Simulation summary

trigonal ZrSnS2Te2 in P3m1
functional: HSE06
density of states within about 0.4 eV of the Fermi energy: 0.238 states/eV per atom

rhombohedral Ba2Mg17 in R-3m
functional: r2SCAN-L
density of states within about 0.4 eV of the Fermi energy: 0.519 states/eV per atom

monoclinic Sc4NS in C2/m, Cl substitutional on N (Cl_N), substitution level 1/6
functional: HSE12s
density of states within about 0.4 eV of the Fermi energy: 0.551 states/eV per atom

rhombohedral Sc4RuZnGa2 in R-3m, Au substitutional on Ru (Au_Ru), substitution level 1/4
functional: PBEsol
density of states within about 0.4 eV of the Fermi energy: 0.508 states/eV per atom

tetragonal TiAu2 in I4/mmm, Bi substitutional on Au (Bi_Au), substitution level 1/18
functional: PBEsol
density of states within about 0.4 eV of the Fermi energy: 0.789 states/eV per atom
spin polarization near E_F: 15.63 %
total spin magnetic moment of the cell: 3.953 μB
highest spin magnetic moment among all atomic sites: 0.638 μB

Sr3OsO6 in P-1, neutral Sr vacancy (5-fold site), 30-atom cell
functional: r²SCAN
remark: doubtful: the cell, or its vacuum, may be too small for this result
density of states within about 0.4 eV of the Fermi energy: 0.338 states/eV per atom

orthorhombic TaNbCo3Cu in Amm2, Mo substitutional on Ta (Mo_Ta), substitution level 1/6
functional: rev-vdW-DF2
density of states within about 0.4 eV of the Fermi energy: 1.312 states/eV per atom

NaCl-type scandium monosulfide, O substitutional on S (O_S), substitution level 1/16
functional: r²SCAN
density of states within about 0.4 eV of the Fermi energy: 0.540 states/eV per atom

tetragonal Rh8Pd in I4/mmm
functional: r2SCAN-L
density of states within about 0.4 eV of the Fermi energy: 1.527 states/eV per atom

cubic V3Al2C in P4132, Cd substitutional on Al (Cd_Al), substitution level 1/8
functional: HSE06
density of states within about 0.4 eV of the Fermi energy: 0.367 states/eV per atom

tetragonal cobalt distannide (CoSn2) in I4/mcm, Cu substitutional on Co (Cu_Co), substitution level 1/8
functional: HISS
density of states within about 0.4 eV of the Fermi energy: 0.302 states/eV per atom

B2 iron monoaluminide, Ta substitutional on Fe (Ta_Fe), substitution level 1/16
functional: MGGAC
remark: doubtful
density of states within about 0.4 eV of the Fermi energy: 0.518 states/eV per atom
spin polarization near E_F: -45.82 %
total spin magnetic moment of the cell: 20 μB
highest spin magnetic moment among all atomic sites: 2.342 μB

AgCu4Al3 in Pmma
functional: PBEsol
density of states within about 0.4 eV of the Fermi energy: 0.241 states/eV per atom

θ-tantalum mononitride in P-6m2, Lu substitutional on Ta (Lu_Ta), substitution level 1/18
functional: r²SCAN
density of states within about 0.4 eV of the Fermi energy: 0.248 states/eV per atom

hexagonal TaIrAl in P-62m
functional: rev-vdW-DF2
density of states within about 0.4 eV of the Fermi energy: 0.431 states/eV per atom

cubic Ta2Co6B in Fm-3m, C substitutional on B (C_B), substitution level 1/4
functional: r2SCAN+rVV10
density of states within about 0.4 eV of the Fermi energy: 0.475 states/eV per atom
total spin magnetic moment of the cell: 3.029 μB
highest spin magnetic moment among all atomic sites: 0.304 μB

trigonal Cu3Al in P3m1, Ga substitutional on Al (Ga_Al) (site 1 of 2), Ga doping level: 25%
functional: r2SCAN+SOC
remark: doubtful: the k-mesh, or the interpolation on it, may be too coarse
density of states within about 0.4 eV of the Fermi energy: 0.288 states/eV per atom

MnCoPdNi in P42/mmc
functional: BEEF-vdW
density of states within about 0.4 eV of the Fermi energy: 1.108 states/eV per atom
spin polarization near E_F: -43.03 %
highest spin magnetic moment among all atomic sites: 3.544 μB

Ba5InSi2 in I4/mcm, neutral Si vacancy, 32-atom cell
functional: MS1
density of states within about 0.4 eV of the Fermi energy: 0.755 states/eV per atom

tetragonal Hf5In in P4/mmm, Sc substitutional on Hf (Sc_Hf) (site 3 of 3), substitution level 1/20
functional: r²SCAN
density of states within about 0.4 eV of the Fermi energy: 0.973 states/eV per atom

cubic LaAg4Sn in F-43m, neutral Sn vacancy defect (v_Sn), 24-atom supercell
functional: r²SCAN
density of states within about 0.4 eV of the Fermi energy: 0.211 states/eV per atom

A15 Mo3Pt in Pm-3n
functional: MS2
density of states within about 0.4 eV of the Fermi energy: 0.970 states/eV per atom

rhombohedral Sc5C in R-3m, B substitutional on C (B_C), substitution level 1/4
functional: LDA
density of states within about 0.4 eV of the Fermi energy: 1.467 states/eV per atom

tetragonal Sr8PtBi5 in I-4, neutral Sr vacancy defect (v_Sr) (3-fold site), 28-atom supercell
functional: PBEsol
density of states within about 0.4 eV of the Fermi energy: 0.358 states/eV per atom